We ran r²SCAN+rVV10 on the reaction MgCl2(CH3CN)* + CH3CN(g) → MgCl2(CH3CN)2* at a top Mg atom (originally bonded to 5 O) on adsorbate-free MgO(100) (simulation cell with a 1.41 nm² cross-section parallel to the surface) (remark: not checked against measurements; a state may be metastable) and found that its reaction energy of ligand uptake is -0.70 eV.
When the reaction Sc(py)* + pyridine(g) → Sc(py)2* (py = pyridine) at a top Sc atom (originally bonded to 6 F) on ScF3(100) at its sixfold site (1.62 nm² cell) is calculated with HSE06-D3(BJ)//r²SCAN+rVV10 (remark: not checked against measurements; a state may be metastable), the reaction energy of ligand uptake is -1.20 eV.
When the reaction Hf* + CF3COOH(g) → Hf(CF3COO)* + H* (on O) at a top Hf atom (originally bonded to 5 O) on amorphous HfO2 at zero adsorbate coverage (simulation cell with a 1.19 nm² cross-section parallel to the surface) is calculated with RPBE//r²SCAN+rVV10 (remark: not checked against measurements; one patch of a glass that a learned potential made), the reaction energy of ligand uptake is -1.33 eV.
We ran ωB97M-V//r²SCAN+rVV10 on the reaction Hf(N2H4)* + N2H4(g) → Hf(N2H4)2* at a top Hf atom (originally bonded to 6 F; already out on the surface, 6.3 Å from its lattice site) on fluorinated (-111)-oriented slab of monoclinic HfO2 with 18.3 × 10¹⁴ fluorine atoms per cm² (for a reconstructed variant of the surface, lateral cell area 1.31 nm²) (remark: not checked against measurements; the surface has many rebuilt forms, and lower ones may exist; the surface is metastable, as it has a lower form) and found that its reaction energy of ligand uptake is -1.73 eV.
We ran rev-vdW-DF2//r²SCAN+rVV10 on the reaction Hf(OCH3)3* + F* + Si(CH3)3(OCH3)(g) → Hf(OCH3)4* + SiF(CH3)3(g) at the added Hf atom (originally bonded to 6 F) on HfF4 (100) with one HfF4 unit added (simulation cell with a 1.52 nm² cross-section parallel to the surface) (remark: not checked against measurements) and found that its reaction energy of ligand uptake is 0.03 eV.
When the reaction Zr* + F* + Ga(NMe2)3(g) → Zr(NMe2)* + GaF(NMe2)2(g) at a top Zr atom (originally bonded to 6 F) on ZrF4 in the amorphous phase (simulation cell with a 1.39 nm² cross-section parallel to the surface) is calculated with HSE06-D3(BJ)//r²SCAN+rVV10 (remark: not checked against measurements; one site of one small amorphous model), the reaction energy of ligand uptake is -0.03 eV.
When the reaction CaCl2* + pyridine(g) → CaCl2(py)* (py = pyridine) at a top Ca atom (originally bonded to 5 O) on adsorbate-free CaO(100) (simulation cell with a 1.37 nm² cross-section parallel to the surface) is calculated with RPBE//r²SCAN+rVV10 (remark: not checked against measurements; a state may be metastable), the reaction energy of ligand uptake is -0.18 eV.
When the reaction In(SCH3)* + CH3SH(g) → In(SCH3)2* + H* (on O) at a top In atom (originally bonded to 5 O) on clean In2O3(111), bixbyite (D5_3) structure (simulation cell with a 1.78 nm² cross-section parallel to the surface) is calculated with ωB97M-V//r²SCAN+rVV10 (remark: not checked against measurements; a state may be metastable), the reaction energy of ligand uptake is -1.10 eV.